Calculated properties

- HfO6RuSr2 (space group C2/m): RPBE (remark: doubtful: it includes the strain energy of another functional's geometry) formation energy per atom -2.33 eV atom⁻¹
- Al2AsGaSb2 (space group P3m1): PBEsol formation energy per atom -0.15 eV atom⁻¹
- GaIn3Se4 (space group I-42m): PW91 (remark: doubtful: it includes the strain energy of another functional's geometry) formation energy per atom -0.44 eV atom⁻¹
- Nb4Pb4C5Ge3 (space group P3m1): rev-vdW-DF2 formation energy per atom 0.77 eV atom⁻¹
- N2ScY (space group P4/mmm): PBE+D2 formation energy per atom -1.84 eV atom⁻¹
- F5Li2NbO (space group P31): PBE formation energy per atom -3.04 eV atom⁻¹
- In5GaP6 (space group Cm): PBE formation energy per atom -0.27 eV atom⁻¹
- 4H-SiC (space group P63mc): WC (remark: doubtful: it includes the strain energy of another functional's geometry) formation energy per atom -0.29 eV atom⁻¹ [measured: formation enthalpy = -66.6 kJ/mol, or -0.345 eV/atom (4H)]
- N6Nb5Ti (space group Cmmm): r2SCAN formation energy per atom -1.30 eV atom⁻¹
- GeSi (space group P63/mmc): PBE (remark: doubtful: it includes the strain energy of another functional's geometry) formation energy per atom 0.35 eV atom⁻¹
- In4Al4NP7 (space group Cm): PBE+D3(BJ) formation energy per atom -0.35 eV atom⁻¹
- MoN3Ta2 (space group P3): PBEsol formation energy per atom -1.07 eV atom⁻¹
- CsY2CAs (space group P4mm): r2SCAN (remark: doubtful: it includes the strain energy of another functional's geometry) formation energy per atom -0.53 eV atom⁻¹
- Cd4SSe2Te (space group Cm): LDA formation energy per atom -0.49 eV atom⁻¹
- BaO6SrZr2 (space group Pmm2): revTPSS (remark: doubtful: it includes the strain energy of another functional's geometry) formation energy per atom -3.31 eV atom⁻¹
- BaCd2PSb (space group P3m1): MACE-MPA-0 (machine-learned potential) formation energy per atom -0.54 eV atom⁻¹